Simulation summary

C4Se6 (space group P21/c); rVV10; theoretical density 3.890 g/cc; mean distance to the closest neighbouring atom 1.765 angstrom; cell length a 6.513 angstrom; lattice constant b 6.549 angstrom; c 10.76 angstrom; conventional unit cell angle β 104.0 deg
BaYCu2Ga2 (space group P-3m1); DFT-r2SCAN; theoretical density 5.975 g/cc; mean distance to the closest neighbouring atom 2.816 angstrom; cell length a 4.493 angstrom; c 7.832 angstrom; average distance from the Ga site to its 3 nearest neighbors 2.595 angstrom
LiAu2 (space group Fd-3m); DFT-PBEsol; theoretical density 11.83 g/cc; mean distance to the closest neighbouring atom 2.865 angstrom; cell length a 7.663 angstrom
RbInI4O12 (space group C2); DFT-HSE06; theoretical density 4.570 g/cc; mean distance to the closest neighbouring atom 1.869 angstrom; cell length a 13.37 angstrom; lattice constant b 5.604 angstrom; c 9.338 angstrom; conventional unit cell angle β 110.8 deg
ZrTa4Mo (space group Amm2); DFT-r2SCAN; theoretical density 13.78 g/cc; mean distance to the closest neighbouring atom 2.785 angstrom; cell length a 4.746 angstrom; lattice constant b 3.290 angstrom; c 14.06 angstrom; average distance from the Zr site to its 8 nearest neighbors 2.904 angstrom
Zr12Cu3Ni (space group I4/mmm); DFT-r2SCAN; theoretical density 6.944 g/cc; mean distance to the closest neighbouring atom 2.908 angstrom; cell length a 6.390 angstrom; c 15.74 angstrom; average distance from the Zr site to its 12 nearest neighbors 3.105 angstrom
Si2CO6 (space group C222); DFT-r2SCAN; theoretical density 2.626 g/cc; mean distance to the closest neighbouring atom 1.477 angstrom; cell length a 4.884 angstrom; lattice constant b 8.105 angstrom; c 5.244 angstrom; average distance from the C site to its 4 nearest neighbors 1.375 angstrom
Ni3Au3Ga2 (space group Pmmm); DFT-r2SCAN; theoretical density 13.50 g/cc; mean distance to the closest neighbouring atom 2.606 angstrom; cell length a 3.788 angstrom; lattice constant b 3.890 angstrom; c 7.568 angstrom; average distance from the Au site to its 12 nearest neighbors 2.726 angstrom